First-principles data

compound; space group; case; functional; electronic density of states near the Fermi level (within about 0.4 eV) [states/eV per atom]
Nb2BAs; P6_3/mmc; antimony-on-arsenic substitution, 1 in 8; hybrid DFT (HSE06); 0.240
ordered TiNb0.5Ta0.5Co2Si2; Pmm2; -; HISS; 0.423
beta1-trinickel silicide; -; magnesium-on-silicon substitution, 1 in 8; hybrid DFT (HSE06); 0.523
ordered Ti2Sn0.5Si0.5N; P-6m2; boron-on-nitrogen substitution, 1 in 8; DFT (r2SCAN); 0.517
Al4Ni3Ru; Cmmm; -; optPBE-vdW; 0.475
Al6Cu2AgNi; Cm; -; hybrid DFT (HSE06); 0.204
Pd3Pt4Sb; C2/m; -; r²SCAN+rVV10+SOC; 0.881
GaCuPt2; I4/mmm; neutral platinum vacancy, 32-atom cell; hybrid DFT (HSE06); 0.214
Mg4Al7Ge; C2; close pair; DFT (r2SCAN); 0.403
YPo; Fm-3m; -; LAK; 0.724
Ti3Pd5; P4/mmm; Hf substituting for Pd (next to 9 Pd and 5 Ti), 1 in 20; OFR2; 0.882
Al3NiRh2TiHf2; Amm2; lead-on-aluminum substitution (10-fold site), 1 in 9; r²SCAN+SOC; 0.410